- Y4AsSe3 (I4/mmm), P replacing Se (PSe) (site 1 of 2), 1 of 12 replaced: DFT (r2SCAN) lattice constant a 5.767 Å, lattice constant c 11.56 Å, mean distance from the doped site to its 6 nearest neighbours 2.801 Å, change in volume per atom -0.292 %
- Se2F (P1), Cl replacing Se (ClSe) (site 4 of 4), Cl doping level: 6.25%: r2SCAN+D3(BJ) lattice constant a 4.882 Å, lattice constant b 5.472 Å, lattice constant c 6.222 Å, mean distance from the doped site to its 2 nearest neighbours 2.596 Å, change in volume per atom 1.876 %
- magnesium tantalate (P42/mnm), Mn replacing Mg (MnMg), 1 of 4 replaced: hybrid DFT (HSE06) lattice constant a 4.737 Å, lattice constant c 9.217 Å, mean distance from the doped site to its 6 nearest neighbours 2.155 Å, change in volume per atom 0.957 %
- Ta2Nb4CN5 (P-6m2), Sb replacing N (SbN) (site 1 of 3), 1 of 20 replaced: DFT (r2SCAN) lattice constant a 2.999 Å, lattice constant c 17.55 Å, mean distance from the doped site to its 6 nearest neighbours 2.487 Å, change in volume per atom 4.184 %
- VOs (Pm-3m): DFT-PBEsol lattice constant a 2.989 Å, density 14.99 g/cm³, mean distance to the nearest neighbour 2.589 Å, mean distance from Os to its 8 nearest neighbours 2.589 Å
- Fe13Ge3 (Pm-3m), Li replacing Fe (LiFe) (site 2 of 4), 1 of 26 replaced: DFT (r2SCAN) lattice constant a 5.764 Å, mean distance from the doped site to its 8 nearest neighbours 2.464 Å, change in volume per atom -0.285 %
- CaScPt2Ga2 (P-3m1), Hf substituting for Sc, 1 in 6: DFT (r2SCAN) lattice constant a 4.379 Å, lattice constant c 6.981 Å, mean distance from the doped site to its 12 nearest neighbours 2.902 Å, change in volume per atom 0.148 %
- Ag2HgSnS2Te2 (Fmm2), Au replacing Ag (AuAg), 1 of 8 replaced: DFT (r2SCAN) (remark: doubtful: the cells may differ in a second way, such as a distortion that only some of them made, so their differences needn't come from the stated change) lattice constant a 8.787 Å, lattice constant c 12.20 Å, change in volume per atom 1.343 %
- TlCuTiSe3 (P21/m): DFT (r2SCAN) lattice constant a 8.344 Å, lattice constant b 3.758 Å, lattice constant c 9.642 Å, density 6.581 g/cm³, mean distance to the nearest neighbour 2.593 Å, β of the conventional cell 112.7 °
- Al3PAsSb (C2221): DFT (r2SCAN) lattice constant a 5.784 Å, lattice constant b 17.24 Å, lattice constant c 5.771 Å
- Nb2WMo4 (R3m), Sn replacing Nb (SnNb) (site 1 of 2), 1 of 8 replaced: DFT (r2SCAN) lattice constant a 4.515 Å, lattice constant c 19.43 Å, mean distance from the doped site to its 14 nearest neighbours 2.973 Å, change in volume per atom 0.464 %
- TaNbO5 (P21/m), N replacing O (NO) (next to 3 Nb), N doping level: 10%: DFT (r2SCAN) lattice constant a 3.894 Å, lattice constant b 3.868 Å, lattice constant c 13.09 Å, mean distance from the doped site to its 3 nearest neighbours 2.094 Å, change in volume per atom 1.105 %
- Na10SrSn12 (I-43m), In replacing Sn (InSn), 1 of 24 replaced: DFT (r2SCAN) lattice constant a 11.27 Å, mean distance from the doped site to its 9 nearest neighbours 3.274 Å, change in volume per atom 0.079 %
- cesium tribromide (R-3m): DFT (r2SCAN) lattice constant a 6.513 Å, lattice constant c 12.47 Å
- Ta4Nb3 (R-3m): DFT (r2SCAN) lattice constant a 4.675 Å, lattice constant c 20.00 Å
- Ag4Zn8Ga (Pmm2): DFT (r2SCAN) lattice constant a 2.808 Å, lattice constant b 4.356 Å, lattice constant c 16.78 Å
- Co2Pd3Ni3 (Cm), Al replacing Pd (AlPd) (next to 4 Co, 5 Ni and 3 Pd), 1 of 9 replaced: DFT-PBEsol lattice constant a 11.02 Å, lattice constant b 2.595 Å, lattice constant c 8.589 Å, mean distance from the doped site to its 12 nearest neighbours 2.560 Å, change in volume per atom -0.801 %
- rock-salt tin telluride: DFT (r2SCAN) lattice constant a 6.373 Å, density 6.321 g/cm³, mean distance to the nearest neighbour 3.186 Å, mean distance from Sn to its 6 nearest neighbours 3.186 Å [measured: a = 6.313 Å (300 K), density 6.45 g/cm³ (cubic)]
- ordered Ba0.5Sr0.25Ca0.25 (P4/mmm): DFT (r2SCAN) lattice constant a 6.869 Å, lattice constant c 4.875 Å
- CaAuCu4 (F-43m): DFT (r2SCAN) lattice constant a 7.094 Å
- Ti10PdSb5 (C2): DFT (r2SCAN) lattice constant a 11.74 Å, lattice constant b 10.49 Å, lattice constant c 5.266 Å
- Nb9Mo7 (Pm-3m), W replacing Nb (WNb) (next to 8 Nb), 1 of 18 replaced: DFT (r2SCAN) lattice constant a 6.448 Å, mean distance from the doped site to its 8 nearest neighbours 2.789 Å, change in volume per atom -0.315 %
- ZrPdAl5 (P4/mmm), Pt replacing Pd (PtPd), 1 of 4 replaced: DFT (r2SCAN) lattice constant a 4.216 Å, lattice constant c 6.748 Å, mean distance from the doped site to its 8 nearest neighbours 2.535 Å, change in volume per atom 0.055 %
- HfNbAu (P4/nmm): DFT (r2SCAN) lattice constant a 3.452 Å, lattice constant c 9.459 Å, density 13.80 g/cm³, mean distance to the nearest neighbour 2.834 Å, shortest distance between two atoms 2.827 Å
- Nb2MoZn (P4/mmm): DFT (r2SCAN) lattice constant a 3.281 Å, lattice constant c 6.092 Å, density 8.792 g/cm³, mean distance to the nearest neighbour 2.771 Å, shortest distance between two atoms 2.767 Å
- Ir4Cu (I4/m), Au replacing Cu (AuCu), 1 of 8 replaced: DFT (r2SCAN) lattice constant a 6.027 Å, lattice constant c 3.823 Å, mean distance from the doped site to its 12 nearest neighbours 2.743 Å, change in volume per atom 0.960 %
- MgCd3Te4 (Cm), Ga substituting for Cd (site 2 of 3), 1 in 12: DFT (r2SCAN) lattice constant a 17.07 Å, lattice constant b 4.625 Å, lattice constant c 7.997 Å, mean distance from the doped site to its 4 nearest neighbours 2.811 Å, change in volume per atom -0.093 %
- Ga5Al2As4Sb3 (Cm), Te replacing As (TeAs) (site 4 of 4), 1 of 12 replaced: DFT (r2SCAN) lattice constant a 7.273 Å, lattice constant b 4.195 Å, lattice constant c 23.89 Å, mean distance from the doped site to its 4 nearest neighbours 2.758 Å, change in volume per atom 1.743 %
- Cs2PoCl2Br4 (I4/mmm), I substituting for Br, 1 in 16: hybrid DFT (HSE06) lattice constant a 7.940 Å, lattice constant c 11.21 Å, mean distance from the doped site to its nearest neighbour 2.962 Å, change in volume per atom 1.114 %
- pseudobrookite-type magnesium dititanate, Ru replacing Ti (RuTi), 1 of 12 replaced: hybrid DFT (HSE06) lattice constant a 3.736 Å, lattice constant b 9.692 Å, lattice constant c 9.997 Å, mean distance from the doped site to its 6 nearest neighbours 1.986 Å, change in volume per atom 0.388 %
- Sc6InS4 (P21/m): DFT (r2SCAN) lattice constant a 3.689 Å, lattice constant b 18.88 Å, lattice constant c 6.420 Å
- Rb2NiAs2 (C2/c): DFT (r2SCAN) lattice constant a 6.883 Å, lattice constant b 14.25 Å, lattice constant c 5.922 Å